Computed values

Mn3Ni2 (P4/mmm, no. 123), (001) facet, 7.6 Å thick
functional: DFT-HSE06
net magnetization: 2.79 μB/atom

VO2 (Pbca)
functional: DFT-HSE06
net magnetization: 0.33 μB/atom